First-principles data

TiTaW2Mo4 [P4/mmm, #123], (001) plane strained biaxially by +0.75% | LDA | density of states within about 0.2 eV of the Fermi level 0.562 states/eV per atom | energy relative to the unstrained cell 2.551 meV/atom | mean in-plane stress, positive in tension 3.852 GPa
MgSiO3 [R3c], -2.4% uniaxial strain along [1-100], other dimensions held | MACE-MPA-0 (machine-learned potential) | energy relative to the unstrained cell 7.309 meV/atom | uniaxial stress, positive in tension -11.59 GPa